| Formula | Symmetry | Theory | Energy of mixing from Ti and Ag in the P63/mmc structure [meV/atom] |
|---|---|---|---|
| Ti$_3$Ag | Imm2 | PET-MAD-S 1.6 (machine-learned potential) | 94.23 |